{"compound": "tetragonal SrScIn", "space_group": "P4/nmm, tetragonal", "method": "DFT-LDA", "D(E) averaged from about 0.4 eV below to about 0.4 eV above E_F [states/eV per atom]": 0.802}
{"compound": "orthorhombic TiVNb2O8", "space_group": "Immm, orthorhombic", "method": "AM05", "D(E) averaged from about 0.4 eV below to about 0.4 eV above E_F [states/eV per atom]": 0.481, "degree of spin polarisation around E_F [%]": 50.15, "largest local spin magnetic moment μ_spin [Bohr magnetons]": 1.488}
{"compound": "monoclinic Ta4Nb2C5N", "space_group": "Cm, monoclinic", "method": "HSE", "D(E) averaged from about 0.4 eV below to about 0.4 eV above E_F [states/eV per atom]": 0.535, "energy relative to the composition-weighted average of Ta2NbN3 and Ta2NbC3 in their Amm2 forms [meV per atom]": -1.626}
{"compound": "WTiSiGe3", "space_group": "C2", "method": "r²SCAN", "D(E) averaged from about 0.4 eV below to about 0.4 eV above E_F [states/eV per atom]": 0.360}
{"compound": "tetragonal Sr2BiH2", "space_group": "I4/mmm, tetragonal", "method": "r²SCAN", "D(E) averaged from about 0.4 eV below to about 0.4 eV above E_F [states/eV per atom]": 0.152}
{"compound": "trigonal SnMo3Se2Te6", "space_group": "P3m1, trigonal", "method": "HSE", "remark": "doubtful", "D(E) averaged from about 0.4 eV below to about 0.4 eV above E_F [states/eV per atom]": 0.160}
{"compound": "rhombohedral NbMo3S8", "space_group": "R3m, rhombohedral", "method": "r2SCAN+D3(BJ)", "D(E) averaged from about 0.4 eV below to about 0.4 eV above E_F [states/eV per atom]": 0.319, "ω_max(Γ) of the simulation cell [cm⁻¹]": 421.3}
{"compound": "VAu2", "space_group": "Cmcm", "method": "r²SCAN", "D(E) averaged from about 0.4 eV below to about 0.4 eV above E_F [states/eV per atom]": 0.543, "largest local spin magnetic moment μ_spin [Bohr magnetons]": 2.298}
{"compound": "monoclinic Ti2VC2N", "space_group": "C2/m, monoclinic", "method": "SOGGA11", "D(E) averaged from about 0.4 eV below to about 0.4 eV above E_F [states/eV per atom]": 0.447}
{"compound": "orthorhombic ZrV2Nb3", "space_group": "Imm2, orthorhombic", "method": "GGA-PBEsol", "D(E) averaged from about 0.4 eV below to about 0.4 eV above E_F [states/eV per atom]": 1.448, "energy relative to the composition-weighted average of VNb and ZrNb in their Fd-3m forms [meV per atom]": 31.49}
{"compound": "orthorhombic Ta2WVS8", "space_group": "Pmm2, orthorhombic", "method": "DFT-LDA", "D(E) averaged from about 0.4 eV below to about 0.4 eV above E_F [states/eV per atom]": 0.578, "degree of spin polarisation around E_F [%]": -0.51, "largest local spin magnetic moment μ_spin [Bohr magnetons]": 0.336}
{"compound": "TiTe", "space_group": "Pnma", "method": "HSE", "D(E) averaged from about 0.4 eV below to about 0.4 eV above E_F [states/eV per atom]": 0.362, "ω_max(Γ) of the simulation cell [cm⁻¹]": 273.3}
{"compound": "orthorhombic SrCu3O4", "space_group": "Cmmm, orthorhombic", "method": "TM", "D(E) averaged from about 0.4 eV below to about 0.4 eV above E_F [states/eV per atom]": 0.369, "largest local spin magnetic moment μ_spin [Bohr magnetons]": 0.000}
{"compound": "FePt2Ni", "space_group": "Cmmm", "method": "rev-vdW-DF2", "D(E) averaged from about 0.4 eV below to about 0.4 eV above E_F [states/eV per atom]": 1.022, "degree of spin polarisation around E_F [%]": -51.53, "largest local spin magnetic moment μ_spin [Bohr magnetons]": 3.108}
{"compound": "MnFeInGa", "space_group": "Pmmm", "method": "DFT-LDA", "D(E) averaged from about 0.4 eV below to about 0.4 eV above E_F [states/eV per atom]": 0.870, "degree of spin polarisation around E_F [%]": -52.40, "largest local spin magnetic moment μ_spin [Bohr magnetons]": 2.544}
{"compound": "TiZn2Ge", "space_group": "C2/m", "method": "HSE", "D(E) averaged from about 0.4 eV below to about 0.4 eV above E_F [states/eV per atom]": 0.265, "ω_max(Γ) of the simulation cell [cm⁻¹]": 288.4}